Simulation summary

crystal	space group	case	experimental value	functional	remark	result
Ti3CrN4	Pm-3m	-	-	r2SCAN meta-GGA	-	volume 9.4 Å³ per atom
Zr₂HfN₃	Cm	+2.4% [001] uniaxial strain	-	r2SCAN meta-GGA	-	volume 12.0 Å³ per atom
AlGaIn₂Sb₄	Pmm2	-	-	PET-MAD-S 1.6+D3(BJ) (machine-learned potential)	without LO-TO splitting	ω_max(Γ) 307 cm-1
SnAl₂BaO₆	P4/mmm	-	-	DFT-LDA	-	density of states within about 0.2 eV of the Fermi energy 0.242 states/eV per atom
CuLi₂Cl₃	P-3m1	P = 6 GPa	-	PET-OMAD-S+D3(BJ) (machine-learned potential)	-	volume 13.9 Å³ per atom
PdNi2	C2/c	+0.8% biaxial strain in the (010) plane	-	PW91	-	net magnetization 0.55 μ_B/atom
fcc Pd	-	-	shear modulus = 44 GPa (fcc), Young's modulus = 112 GPa (fcc, 298 K), C11 = 224.5 GPa (single crystal), C12 = 176 GPa (cubic, single crystal)	DFT-LDA	-	density of states within about 0.2 eV of the Fermi energy 2.064 states/eV per atom; average Fermi velocity 3.106 10⁵ m/s; G_Hill 55.87 GPa; VRH Young's modulus 155.0 GPa; elastic tensor component C11 271.9 GPa; elastic tensor component C12 206.7 GPa
Co₃Re₄B₄	P4/mbm	-	-	DFT (PBE)	-	volume 10.2 Å³ per atom
MoWTe₄	-	nanosheet, +4% in-plane biaxial strain	-	revPBE	-	E_vac − E_F 4.54 eV
Sn2AlTaO6	P4/mmm	-	-	DFT (PBE)	-	unit-cell parameter a 3.963 Å; unit-cell edge length c 7.865 Å; theoretical density 7.277 g cm⁻³; mean NN distance 2.086 Å
NbBr₄	C2/m	-	-	r2SCAN+D3(BJ)	-	calculated direct gap E_g,dir 1.096 eV
Si2GeSn	R3m	+4.5% shear strain between [11-20] and [0001]	-	GFN1-xTB (tight binding)	-	strain-induced change in total energy 4.033 meV per atom; tangential stress 1.133 GPa